Computed values

compound & case & theory & remark & XPS chemical shift ΔEb of the Zn 2p level relative to its mean in the defect-free film [eV] \\
\hline
a-InGaZnO4 at a low density of 5.53 g/cm³ & Zn atom (neighbours O at 1.90, 2.05, 2.24 and 2.30 Å; H at 1.66 Å; nearest metal In at 3.07 Å; 1.66 Å from the defect) at interstitial H (charge -1; as H on metal; nearest metals Zn at 1.7 Å, In at 1.9 Å, Zn at 3.0 Å, Ga at 3.3 Å and Ga at 3.5 Å) & LAK ΔSCF on r2SCAN geometries & not checked against measurements; a learned potential made the glass; usually not the lowest form at this charge; without the cell's charged background, about 0.2 eV higher per unit of positive charge & 0.06 \\